Simulation summary

crystal & system & method & remark & result \\
\hline
dissociation of adsorbed CH3C(CH3)NCCH3 into adsorbed CH3C(CH3)N and CH3C on the Al-terminated NiAl(100) surface & - & optB88-vdW//rev-vdW-DF2 & the same calculation in rev-vdW-DF2 missed its lab check; a structure isn't fully relaxed & activation barrier from the adsorbed reactant 0.72 eV \\
elementary step SiH3CH3* → SiH2CH3* + H* on tetragonal MoSi2(112) (Si termination) with C6H6 pre-adsorbed at 1.8 per nm² & 1.65 nm² cell & RPBE//rev-vdW-DF2 & the reactant is unbound in this method, so this means little & activation barrier from the adsorbed reactant 0.74 eV \\
the reaction AlH3(N(CH3)3)* → AlH3* + N(CH3)3* on Al-terminated θ-CuAl2(001) precovered with 3.3 (Cp) per nm² & 1.83 nm² cell & r2SCAN+rVV10//rev-vdW-DF2 & the same calculation in rev-vdW-DF2 missed its lab check on clean surfaces' barriers; the surface itself rearranges; an adsorbed state may be short-lived; the barrier may be far too high, as the path may not begin at the reactant's lowest pose; the saddle has no imaginary mode on a rigid slab; the layer rearranges into a higher form than its reference, and a lower one may exist; the search may have missed a lower arrangement of the layer & activation barrier from the adsorbed reactant 0.76 eV \\
the reaction HCOOH* → COOH* + H* on Mo(321) precovered with 1.2 PhEt per nm² & 1.67 nm² cell, PhEt: ethylbenzene & optB88-vdW//rev-vdW-DF2 & the same calculation in rev-vdW-DF2 missed its lab check on clean surfaces' barriers & activation barrier from the adsorbed reactant 0.41 eV; reverse activation barrier from the separately adsorbed products 1.01 eV \\
the reaction Al(CH3)3* → Al(CH3)2* + CH3* on Al-terminated Al3Ti(110) precovered with 8.6 Br per nm² & 1.4 nm² cell & optB88-vdW//rev-vdW-DF2 & the same calculation in rev-vdW-DF2 missed its lab check on clean surfaces' barriers; the surface itself rearranges; the layer rearranges into a lower form than its reference; an adsorbed state may be short-lived; it may split as it lands; the layer has a lower arrangement that the search missed; counts from the reactant's rearranged layer; the top may be too high, as its layer is in a higher form than the reactant's; may include a further rebuilding of the surface & activation barrier from the adsorbed reactant 0.77 eV \\
elementary step Nb(CH3)3Cl2* → Nb(CH2)(CH3)2Cl2* + H* on NbSi2(10-12) (Si termination) with N(CH3)2 pre-adsorbed at 3.3 per nm² & 1.53 nm² cell & rev-vdW-DF2 & this method missed its lab check on clean surfaces' barriers; the layer rearranges into a higher form than its reference, and a lower one may exist; the search may have missed a lower arrangement of the layer & activation barrier from the adsorbed reactant 0.47 eV; energy of the transition state relative to the gas-phase reactant -0.40 eV; energy of the transition state less that on the clean surface, both relative to the gas 0.83 eV \\
AlCl2* → AlCl* + Cl* step on Al-terminated D0₂₃-ZrAl3(110) & - & r2SCAN+rVV10//rev-vdW-DF2 & the same calculation in rev-vdW-DF2 missed its lab check & activation barrier from the adsorbed reactant 0.29 eV \\
the reaction Ni(CH2CHCH)(Cp)* → Ni(Cp)* + CH2CHCH* on Ni/Si-terminated NiSi(010) (axes b < a < c) & - & RPBE//rev-vdW-DF2 & an adsorbate's ring lies on the surface, and has nearly left its metal & activation barrier from the adsorbed reactant 0.51 eV \\
hydrogen loss from adsorbed N2H4 (N2H4* → NH2NH* + H*) on the Ru(0001) slab carrying 1.9 preadsorbed C5H4Me groups per nm² & 1.59 nm² cell & rev-vdW-DF2 & this method missed its lab check on clean surfaces' barriers & activation barrier from the adsorbed reactant 0.65 eV; reverse activation barrier from the separately adsorbed products 1.65 eV \\
reaction Rh(C2H4)2(Cp)* → Rh(C2H4)2* + (Cp)* on Rh(111) precovered with 1.3 (Cp) per nm² & 1.57 nm² cell & optB88-vdW//rev-vdW-DF2 & the same calculation in rev-vdW-DF2 missed its lab check on clean surfaces' barriers; the path may rise further; only an estimate, as no saddle converged & activation barrier from the adsorbed reactant 0.44 eV \\
the reaction SiH2I2* → SiH2I* + I* on Si-terminated Mo3Si(110) precovered with 17.0 O per nm² & 1.35 nm² cell & RPBE//rev-vdW-DF2 & the surface itself rearranges; the layer rearranges into a lower form than its reference; it may split as it lands; the layer has a lower arrangement that the search missed; counts from the reactant's rearranged layer; the top may be too high, as its layer is in a higher form than the reactant's; the search may have missed a lower arrangement of the layer; may include a further rebuilding of the surface; only an estimate, as no saddle converged & activation barrier from the adsorbed reactant 1.69 eV \\
dissociation of adsorbed SiBr2N(CH3)2 into adsorbed N(CH3)2 and SiBr2 on the Si-terminated Mo5Si3(110) surface & - & optB88-vdW//rev-vdW-DF2 & the same calculation in rev-vdW-DF2 missed its lab check & activation barrier from the adsorbed reactant 0.57 eV \\